Within PBEsol on HSE06 geometries, a Se–Sn defect pair (SeSi–SnSi) in Si (charge +1, spin 1/2, about C3v symmetry, nucleus: Si with 3 Si at 2.34 Å and 1 Se at 2.51 Å, with the most spin, mean of 3 alike) (remark: probably depends on the cell's size; the isotropic part lacks core polarization) is found to have a ²⁹Si Fermi contact term of -17.0 MHz and an anisotropic ²⁹Si hyperfine constant b (A∥ = a + 2b) of -11.2 MHz.

Within PBEsol on HSE06 geometries, a Ga atom occupying a Si lattice site complexed with a vanadium atom occupying a Si lattice site in 4H-CSi [P6_3mc, hexagonal] (4H polytype, charge -1, spin 1/2, on the hexagonal site of Si and the quasi-cubic site of Si, about Cs symmetry, nucleus: Si with 4 C at 1.86 to 1.89 Å, 3.1 Å from the atom with the most spin, mean of 4 alike) (remark: the isotropic part lacks core polarization) is found to have a ²⁹Si Fermi contact term of -37.5 MHz and an anisotropic ²⁹Si hyperfine constant b (A∥ = a + 2b) of -1.61 MHz.

Within r²SCAN on HSE06 geometries, a Bi atom occupying a Si lattice site (BiSi) in beta-N4Si3 (charge 0, spin 1/2, about Cs symmetry, nucleus: Si with 4 N at 1.67 to 1.75 Å, 1.67 Å from the atom with the most spin, mean of 2 alike) (remark: this charge is never the stable one; the isotropic part lacks core polarization) is found to have a ²⁹Si Fermi contact term of 8.11 MHz and an anisotropic ²⁹Si hyperfine constant b (A∥ = a + 2b) of -1.02 MHz.

A F–H defect pair (F_O–H_i) in hafnon (HfO4Si) (charge -1, spin 1/2, about C1 symmetry, nucleus: Si with 1 H at 1.47 Å, 3 O at 1.65 to 1.67 Å and 1 F at 1.98 Å, 3.59 Å from the atom with the most spin) was studied in DD-PBE0 on HSE06 geometries (remark: this charge is never the stable one; the isotropic part lacks core polarization), where its ²⁹Si Fermi contact term equals -121 MHz and its anisotropic ²⁹Si hyperfine constant b (A∥ = a + 2b) equals -3.04 MHz.